Simulation summary

Al₂C₂Nb₃Ti (space group P3̄m1), -1% (0001) biaxial strain by optB88-vdW -> density of electronic states g(E) within roughly 0.4 eV on either side of the Fermi level 0.364 states/eV per atom
CrGe₂MoS₂ (space group P2/m), +3% (001) biaxial strain by PBEsol -> density of electronic states g(E) within roughly 0.4 eV on either side of the Fermi level 0.613 states/eV per atom, highest spin moment of any atom 1.408 μ_B, energy difference ΔE with respect to the unstrained lattice 10.60 meV per atom, ⟨σ_∥⟩ (tension positive) 3.040 GPa
Mo₃NbS₃Se₂Te₃ (space group Pm), uniaxial strain ε = +1.5% along [100] by PBE+D3(BJ) (remark: doubtful) -> density of electronic states g(E) within roughly 0.4 eV on either side of the Fermi level 0.286 states/eV per atom
C₃Hf₂Ta (space group C2/m), C2/m ordered phase, 50% dissimilar pairs by optB88-vdW -> density of electronic states g(E) within roughly 0.4 eV on either side of the Fermi level 0.220 states/eV per atom
Cr₂MnP₃ (space group P3̄m1) by LDA -> density of electronic states g(E) within roughly 0.4 eV on either side of the Fermi level 0.783 states/eV per atom, highest spin moment of any atom 0.000 μ_B
ZrPt3Se8 (space group P2/m) by LDA -> density of electronic states g(E) within roughly 0.4 eV on either side of the Fermi level 0.277 states/eV per atom
Al₈Cu₄Lu (space group I4/mmm), +0.5% (001) biaxial strain by PBE -> density of electronic states g(E) within roughly 0.4 eV on either side of the Fermi level 0.277 states/eV per atom, energy difference ΔE with respect to the unstrained lattice 0.432 meV per atom, ⟨σ_∥⟩ (tension positive) 1.074 GPa
Pd₃Ta (space group Fmmm), lattice parameters set to VPd₃ values by r2SCAN -> density of electronic states g(E) within roughly 0.4 eV on either side of the Fermi level 0.349 states/eV per atom
Pd2Ge (space group Pnma) by LDA -> density of electronic states g(E) within roughly 0.4 eV on either side of the Fermi level 0.245 states/eV per atom
Hf3TiAl2C2 (space group P-3m1), P-3m1 order with 0% unlike pairs by PBE -> density of electronic states g(E) within roughly 0.4 eV on either side of the Fermi level 0.352 states/eV per atom
CsF₆KW (space group P4₂/mmc) by WC (remark: doubtful) -> density of electronic states g(E) within roughly 0.4 eV on either side of the Fermi level 0.848 states/eV per atom
NbTi3O8 (space group C2/m), -1.2% uniaxial strain along [100] by PBE (remark: doubtful) -> density of electronic states g(E) within roughly 0.4 eV on either side of the Fermi level 0.358 states/eV per atom, near-E_F spin polarization 22.05 %
RuFe2Pd (space group P4/mmm) by PBEsol (remark: doubtful) -> density of electronic states g(E) within roughly 0.4 eV on either side of the Fermi level 1.264 states/eV per atom, highest spin moment of any atom 2.824 μ_B
CN₂NbTa₂ (space group Amm2) by AM05 -> density of electronic states g(E) within roughly 0.4 eV on either side of the Fermi level 0.236 states/eV per atom
Ba₂O₈YZn₄ (space group Cmmm), lattice parameters set to Ba₂YCu₄O₈ values by PBE (remark: doubtful: the average over energy may be far from the value at the Fermi level itself, and can even change the other way) -> density of electronic states g(E) within roughly 0.4 eV on either side of the Fermi level 0.202 states/eV per atom
Fe₂IrPd (space group P4/mmm), +0.8% (001) biaxial strain by revPBE (remark: doubtful: the average over energy may be far from the value at the Fermi level itself, and can even change the other way) -> density of electronic states g(E) within roughly 0.4 eV on either side of the Fermi level 0.759 states/eV per atom